First-principles data

With r²SCAN, we obtain for Tb18CuAl5 (P-62m) a ρ_calc of 7.97 g/cm^3 and a density of states at the Fermi level of 0.945 per eV per atom.
Calculations on CuIn (P6/mmm, no. 191) with r2SCAN+rVV10 yield an E_form of -0.06 eV atom⁻¹.
With PBEsol, we obtain for RuRhAl2 (Fm-3m, no. 225) a modulus of rigidity of 129 GPa and a Young's modulus (Y) of 323 GPa.
Calculations on LiNbO3-type zinc metagermanate (R3c, no. 161) (carriers: electrons) with PBEsol, with HSE06's band energies yield a best-axis electron mobility from a full-matrix-element calculation of 300 cm²/Vs, an in-plane (basal) mobility of electrons in a uniaxial crystal of 300 cm²/Vs, an electron mobility along the c axis of 250 cm²/Vs, an electron mobility weighted by the density-of-states effective mass to the power 3/2 of 39 cm²/Vs, a momentum relaxation time τ_m of electrons of 44 fs and a thermopower magnitude at an electron density of 10¹⁸ cm⁻³ from the same model of 280 μV K⁻¹.
Calculations on SrTiN2 (P4/nmm, no. 129) with r²SCAN yield a bulk modulus of 131 GPa.
With strained cells' levels (r2SCAN, without spin-orbit coupling), we obtain for NaTaSe2 (P63/mmc) (temperature: 300, bands: hse06, carriers: holes, doping: 19) a DP constant for holes of 2.5 eV.
Calculations on the (110) face of uvarovite (Ca3Cr2Si3O12) with r²SCAN yield a surface energy per unit area of 1.80 J/m^2.
Calculations on iron aluminate (FeAl2O4) (I41/amd, no. 141) with PBEsol+U yield an ε_s of 11.1.
With anisotropic Eliashberg theory in r2SCAN, we obtain for Ti2InN MAX phase (spin-orbit: if heavy) a T_c (anisotropic Eliashberg, r2SCAN, any SOC correction included) of 1.9 K.
With PBEsol, we obtain for Mg4Pt2H (I-42m, no. 121) a ρ_calc of 7.23 g/cm^3, an E_compound − E_competing phases of 39 meV per atom and a density of states at the Fermi level of 0.20 per eV per atom.
With HSE06, we obtain for Cs4Ge4O6SeS3 (R3m, no. 160) an E_form of -1.47 eV atom⁻¹.
Calculations on lead polonide (PbPo) (P63/mmc, no. 194) with r2SCAN+rVV10 yield a bulk modulus of 41 GPa.